compound  case  functional  remark  result
amorphous HfO2 with 6.7 OH/nm²  reaction O-[C3H9Si]* + Hf(NO3)4 → O-Hf(NO3)3* + [C3H9Si]NO3 at a full inhibitor layer of (dimethylamino)trimethylsilane (bound by SiMe3(NMe2) + H* → SiC3H9* + C2H7N; 2.5 per nm²), 1.19 nm² cell  r²SCAN+rVV10  one patch of a glass that a learned potential made  reacting Si-O distance at the transition state (shorter of two) 2.06 Å; reacting Si-O distance at the transition state (longer of two) 2.39 Å; reacting Hf-O distance at the transition state (shortest of 3) 1.97 Å; reacting Hf-O distance at the transition state (longest of 3) 2.31 Å
hydroxylated (0001) face of hexagonal wurtzite ZnO with OH in bridging positions at 5.6 groups per nm²  reaction O-[C3H9Si]* + MoO2Cl2 → O-MoOCl2(O[C3H9Si])* at a full inhibitor layer of (dimethylamino)trimethylsilane (bound by SiMe3(NMe2) + H* → SiC3H9* + C2H7N; 2.8 per nm²), less one molecule per cell,, 1.44 nm² cell  r²SCAN+rVV10  an unconfirmed saddle; other bonds change too; the polar slab has an unscreened field  reacting Si-O distance at the transition state (shorter of two) 1.87 Å; reacting Si-O distance at the transition state (longer of two) 2.06 Å; reacting Mo-O distance at the transition state 1.87 Å